Simulation summary

1. In₃TiRh₄ in P4/mmm: PBEsol ΔEf -0.56 eV atom⁻¹
2. LuVO4 in P2/c: LDA (remark: doubtful: it includes the strain energy of another functional's geometry) ΔEf -3.25 eV atom⁻¹
3. B₇N₄P₃ in I4̄m2, under 1.5 GPa: r2SCAN cell length a 2.846 Å, length of lattice vector c 28.00 Å, density 3.290 g/cm3, average distance from each atom to its closest neighbor 1.727 Å, minimum first-shell distance around N 1.655 Å, maximum first-shell bond length around nitrogen 1.665 Å
4. Rb₂NaCaF₆ in Fm3̄m, under 6 GPa: r2SCAN (remark: without LO-TO splitting) highest optical phonon frequency at Γ 498 cm^-1